DFT results

Compound & Symmetry & Theory & Density of states at the Fermi energy [per eV per atom] \\
\hline
γ2-Mn₅Al₈ & R3m, no. 160 & r²SCAN & 0.41 \\
MgIn₂Ga₆ & P6/mmm, no. 191 & r²SCAN & 0.46 \\
Cu3CrTe2S2 & Cmm2 & r²SCAN & 0.27 \\
ScNiAl₅ & P4/mmm, no. 123 & r²SCAN & 0.29 \\
Zr₂Zn₂C & R-3m, no. 166 & r²SCAN & 0.29 \\
EuCo₂Ga₈ & Pbam, no. 55 & r²SCAN & 0.21 \\
Eu2PdSi3 & P6/mmm & r²SCAN & 0.75 \\
Ca₂In₃Sn₃ & Pmmm, no. 47 & r²SCAN & 0.48 \\